| Formula | System | Theory | Remark | Infrared intensity (per cell, summed over both in-plane directions) [km/mol] |
|---|---|---|---|---|
| Si(100)-(2×1):H,OH (one of each per dimer, OH at the same end of every dimer in a row) | band of the Si-H stretch of SiH bonded to three Si (2 modes per cell) at the reacting site before the step O-H* + MoO2Cl2 → O-MoO2Cl* + HCl, slab model with a cell area of 1.2 nm² | GGA-PBEsol | not checked against measurements; rough, from few k-points | 39 |